{"formula": "Cr3F9K", "sg": "C2/c, no. 15", "xc": "r²SCAN+U", "maximal altermagnetic spin-splitting energy [eV]": 0.09, "mean altermagnetic spin-splitting energy ⟨ΔE⟩ [eV]": 0.014, "altermagnetic (AM) stabilisation energy ΔE = min(E_non-AM) − min(EAM) [meV per magnetic atom]": 1.0}
{"formula": "BaCuSeF", "sg": "P4/nmm", "measured": "band gap 3.0 eV (298 K, bulk sample, undoped)", "xc": "DFT-HSE06", "calculated minimum direct band gap [eV]": 2.61, "density ρ [g cm⁻³]": 6.00, "energy relative to competing phases [meV atom⁻¹]": -22}